DFT results

compound  case  theory  remark  switching barrier, polar → reversed form [meV per 5-atom cell]  Eb (reversed → polar) [meV per 5-atom cell]
an α-In2Se3-type monolayer of Al2SSe2 (S-Al-Se-Al-Se from the bottom)  the polar form is the one with its fourfold metal below, uniform polarization reversal at fixed lattice  r2SCAN meta-GGA  not checked against measurements  163.11  107.43